Computed values

V_O + H near the SiO₂/GaN(11̄00) interface, 0.7 Å from interface 1 on the amorphous SiO₂ side by HSE06 hybrid DFT (remark: one site in one model; the passivant doesn't stay bonded at the defect; this method missed its lab check) -> trap energy ET − EV for the +3/+1 transition, with respect to the GaN valence band 0.51 eV
an N vacancy with added F near the interface of Si3N4 on the polar faces of GaN, 1.2 Å into the amorphous Si3N4 from interface 1, the Ga face, (0001), of GaN against Si3N4 by r2SCAN meta-GGA (remark: one site in one model; the same calculation in HSE06 missed its lab check) -> trap energy ET − EV for the +2/0 transition, with respect to the GaN valence band 1.71 eV
Fe_Ga substitutional defect near the Al₂O₃/GaN(0001) interface, d = 3.4 Å into GaN, interface 1: Ga-polar GaN(0001)/Al₂O₃ by r2SCAN meta-GGA (remark: one site in one model) -> trap energy ET − EV for the +1/0 transition, with respect to the GaN valence band 0.00 eV